Task: estimate the DFT-PBE result for HfZrAs2P2 (Pm) (-2.4% [100] uniaxial strain).
Answer: largest As–ligand distance in the first coordination shell 2.971 Å and ⟨ε_⊥⟩ 0.642 %

Q: What does DFT-PBE give for olivine-type lithium manganese arsenate (remark: not the ground state)?
A: The largest As–ligand distance in the first coordination shell is 1.733 Å.

Q: What does DFT-r2SCAN give for Al4P3As (Cm) (-2.4% [010] uniaxial strain)?
A: The largest As–ligand distance in the first coordination shell is 2.444 Å and the ⟨ε_⊥⟩ is 0.582 %.